Simulation summary

Crystal  Space group  System  Method  Remark  Result  measured
Au  Fm-3m  -0.75% uniaxial strain along [111]  PBEsol  -  density of electronic states g(E) within roughly 0.2 eV on either side of the Fermi level 0.284 states/eV per atom; ⟨vF⟩ 13.38 10⁵ m/s; orientationally averaged unscreened plasma frequency 8.962 eV; intraband plasma energy for polarisation parallel to the basal plane 8.971 eV; ωp ∥ c 8.943 eV; ρ0λ averaged over transport directions 8.323 10⁻¹⁶ Ω m²  unstrained Au (Fm-3m): plasma energy 9.03 eV, plasma energy 9 eV (approximate, Drude plasma energy), plasma energy 9.1 eV (Drude model parameter)
double perovskite Sr₂AlTaO₆  -  uniaxial [001] strain of +2.4%  HSE06  -  volume per atom 11.9 Å³/atom  -
NiAuPb2  P-3m1  -1.2% biaxial strain in the (10-10) plane  PBEsol  without LO-TO splitting  maximum zone-center phonon frequency (no LO-TO splitting) 215 cm-1  -
BaAgAuF₆  C2, #5  +6.75% shear deformation between [001] and [010]  revPBE0  -  theoretical VBM–CBM gap 3.25 eV  -
Ca₃In₂Ge  Cmmm, #65  -  BEEF-vdW  -  ΔEf -0.49 eV atom⁻¹  -
trigonal Ge₂Bi₂Te₅  -  -  r2SCAN+rVV10  -  mass density 7.118 g/cm3; average nearest-neighbour interatomic distance 3.008 angstrom; lattice parameter along the a axis 4.299 angstrom; c 17.51 angstrom; mean first-shell distance at the Te site 3.071 angstrom  density 7.17 g/cm³ (trigonal, 293 K, calculated from lattice parameters), a = 4.281, c = 17.265 Å (trigonal, 87 K)
LiTiRuBi  F-43m  -  LDA  -  electron effective mass 0.94 m_0  -
Au₃Si  P6₃/mmc, #194  -  LDA  -  density of electronic states g(E) within roughly 0.2 eV on either side of the Fermi level 0.284 states/eV per atom  -